Computed values

crystal & case & functional & remark & W 4f7/2 core-level binding energy relative to EF (calibrated against one experimental peak) [eV] & ΔBE(W 4f7/2) vs. the substrate peak [eV] & W 4f7/2 core-level shift excluding final-state screening, relative to the same line of the substrate [eV] & core-hole screening contribution to the W 4f7/2 BE shift relative to the substrate signal [eV] \\
\hline
bare W(110) & surface W atom (bonded to 10 W, and to Cl of the adsorbate; level with the adsorbate-free surface's top heavy atom; one of 3 alike) beside reacted TaCl5 (split into Cl4Ta (on W) and Cl (on W)), coverage 0.88 per nm² & r2SCAN ΔSCF on r2SCAN+rVV10 geometries & its lab check passed, but had no case like this; other products may be lower & 31.22 & -0.17 & 0.02 & -0.19 \\